{"formula": "FrGdHgSe₃", "sg": "Cmcm, orthorhombic", "xc": "r²SCAN+rVV10", "Hg–Se nearest-neighbor distance [Å]": 2.60, "Gd–Se nearest-neighbor distance [Å]": 2.93, "Fr–Se nearest-neighbor distance [Å]": 3.67}